Computed values

Formula, Case, Theory, Remark, Result
adsorbate-free In2O3(111) in the bixbyite structure, "Mo atom (in F5Mo; bonded to 5 F, and to O of the surface) of reacted MoF6 (split into F5MoO (with O from the slab, on In) and F (on In)), coverage 0.56 × 10¹⁴ cm⁻²", r²SCAN ΔSCF on r²SCAN+rVV10 geometries, not checked against measurements; other products may be lower; less sure for a transition metal in a compound, initial-state part of the Mo 3d5/2 shift (relative to Mo bonded to 6 F in gaseous MoF6) -1.78 eV
"hydroxylated MgO(111), with 13.1 bridging OH per nm²", "Mo atom (bonded to 2 O and 2 Cl, and to O of the surface) of intact adsorbed MoO2Cl2, coverage 1.09 per nm²", r²SCAN ΔSCF on r²SCAN+rVV10 geometries, not checked against measurements; a bond of the surface opens; less sure for a transition metal in a compound, initial-state part of the Mo 3d5/2 shift (relative to Mo bonded to 2 O and 2 Cl in gaseous MoO2Cl2) -2.43 eV
OH-terminated anatase TiO2(001) (4.7 terminal OH nm⁻²), "Mo atom (bonded to 2 O and 2 Cl, and to O of the surface) of intact adsorbed MoO2Cl2, coverage 0.78 × 10¹⁴ cm⁻²", r²SCAN ΔSCF on r²SCAN+rVV10 geometries, not checked against measurements; the real surface's full reconstruction is left out; less sure for a transition metal in a compound, initial-state part of the Mo 3d5/2 shift (relative to Mo bonded to 2 O and 2 Cl in gaseous MoO2Cl2) 0.67 eV
bare hexagonal La2O3(0001), "Mo atom (in F5Mo; bonded to 5 F, and to O of the surface) of reacted MoF6 (split into F5MoO (with O from the slab, on La) and F (on La)), coverage 0.83 per nm²", r²SCAN ΔSCF on r²SCAN+rVV10 geometries, not checked against measurements; other products may be lower; less sure for a transition metal in a compound, initial-state part of the Mo 3d5/2 shift (relative to Mo bonded to 6 F in gaseous MoF6) -2.10 eV